Simulation summary

| Compound | Symmetry | Method | Energy of mixing from Ta2RuCo5 and Ta2RuNi5 in the Cmmm structure [meV/atom] | Poisson's ratio (Hill average) | Longitudinal speed of sound in a polycrystal [km/s] | Transverse speed of sound in a polycrystal [km/s] | Elastic Debye temperature [K] |
|---|---|---|---|---|---|---|---|
| Ta2RuCo3Ni2 | Cmmm | PBEsol | -1.737 | 0.283 | 5.823 | 3.203 | 461.8 |